Simulation summary

| Crystal | System | Method | Remark | Result |
|---|---|---|---|---|
| rutile TiO₂/SnO₂ (110) superlattice | 3 and 1 cation planes in turn, stress-free, space group P1, the ideal rutile cell's axes a ≤ b | PBEsol | not checked against measurements; the rutile cell can't hold a distortion that may lower it | lattice constant a 4.656 Å; lattice constant b 4.664 Å; lattice constant c 3.012 Å; volume per formula unit 32.70 Å³; largest deviation of a cell angle from 90° 0.9 degrees |
| polar Pca2₁ phase of Hf₀.₅Zr₀.₅O₂ with 6.25 cat.% La and compensating vacancies on 1.56% of O sites | (001) layer biaxially strained by -1%, one Hf₁₅Zr₁₅La₂O₆₃ quasirandom cell, no configurational averaging | r2SCAN+rVV10 | not checked against measurements | lattice constant a 5.228 Å; lattice constant b 5.015 Å; lattice constant c 5.143 Å |
| titanium- and carbon-doped cubic rocksalt Al₀.₆₇Sc₀.₃₃N (2.08% of cation sites and 2.08% of anion sites, respectively) | cell and ions relaxed to zero stress, single Al₃₁Sc₁₆TiCN₄₇ SQS cell | LDA | not checked against measurements | lattice constant a 4.183 Å |
| Hf₀.₅Zr₀.₅O₂ in the polar orthorhombic Pca2_1 structure with Al replacing 12.5% and Ti replacing 6.25% of the cations, charge-balanced by vacancies on 3.12% of the O sites | cell and ions relaxed to zero stress, single Hf₁₃Zr₁₃Al₄Ti₂O₆₂ SQS cell | PBEsol | not checked against measurements; a more distorted form of the stress-free polar phase is lower | lattice constant a 5.234 Å; lattice constant b 4.970 Å; lattice constant c 5.052 Å |